Calculated properties

r2SCAN+D4 predicts that wurtzite ZnS (space group P6<sub>3</sub>mc) (initially wurtzite) has a relative energy E<sub>rel</sub> (reference: R3m structure) of 1.54 meV/atom. MEAM (force field) predicts that 4H-SiC (P63mc starting geometry (form 2)) has a relative energy E<sub>rel</sub> (reference: R3m structure) of 2.19 meV/atom. WC gives BiSb (space group P6<sub>3</sub>/mmc) (remark: doubtful: it includes the strain energy of another functional's geometry) a relative energy E<sub>rel</sub> (reference: R3m structure) of 80.40 meV/atom. AM05+SOC predicts that BaTiO<sub>3</sub> (space group Amm2) (remark: doubtful: it includes the strain energy of another functional's geometry) has a relative energy E<sub>rel</sub> (reference: R3m structure) of 0.53 meV/atom. r2SCAN+rVV10 predicts that ordered Mg<sub>0.5</sub>Cd<sub>0.5</sub>Te (space group I-42d) has a relative energy E<sub>rel</sub> (reference: R3m structure) of 0.00 meV/atom. DFT (PBE) gives LiNbO<sub>3</sub> (space group P4mm) a relative energy E<sub>rel</sub> (reference: R3m structure) of -17.51 meV/atom. TPSS predicts that ordered Cd<sub>0.5</sub>Zn<sub>0.5</sub>S (space group P3m1) (remark: doubtful: it includes the strain energy of another functional's geometry) has a relative energy E<sub>rel</sub> (reference: R3m structure) of -0.88 meV/atom. GFN1-xTB (tight binding) gives SiSn (space group P63mc) (started as P63mc (form 2)) a relative energy E<sub>rel</sub> (reference: R3m structure) of 4.80 meV/atom. BLYP gives CaBi<sub>2</sub>O<sub>4</sub> (space group Imma) (remark: doubtful: it includes the strain energy of another functional's geometry) a relative energy E<sub>rel</sub> (reference: R3m structure) of -25.44 meV/atom. PET-MAD-S 1.6+D3(BJ) (machine-learned potential) predicts that ZnGeN<sub>2</sub> (space group P2<sub>1</sub>/c) has a relative energy E<sub>rel</sub> (reference: R3m structure) of -99.81 meV/atom. GFN1-xTB (tight binding) gives spinel MgGa<sub>2</sub>O<sub>4</sub> (space group Fd-3m) a relative energy E<sub>rel</sub> (reference: R3m structure) of 55.12 meV/atom. PET-MAD-S 1.6 (machine-learned potential) predicts that SnC (space group P63mc) (started as P63mc (form 1)) has a relative energy E<sub>rel</sub> (reference: R3m structure) of -0.21 meV/atom.